Simulation summary

## cubic indium oxide, Rh incorporated on the In sublattice, charge +1, spin 1/2, on the In site with 6 O at a mean 2.18 Å, about Ci symmetry, nucleus: In with 6 O at 2.13 to 2.24 Å, 3.34 Å from the atom with the most spin, mean of 2 alike
HSE06 hybrid DFT results
NQCC of ¹¹⁵In: 135 MHz
asymmetry parameter of the electric-field-gradient (EFG) tensor: 0.70
Voronoi atomic spin population ρ: -0.001 electrons